LAK on r²SCAN geometries run on amorphous InGaZnO4, O atom (bonded to 2 In, 1 Ga and 1 Zn; 3.81 Å from the defect) at interstitial H (charge -1; as H on metal; nearest metals Zn at 1.6 Å, Ga at 1.8 Å, Ga at 2.7 Å, In at 3.1 Å and Ga at 3.3 Å) (remark: such values missed their lab check; a learned potential made the glass; usually not the lowest form at this charge) finished: ¹⁷O quadrupolar coupling constant C_Q = -3.19 MHz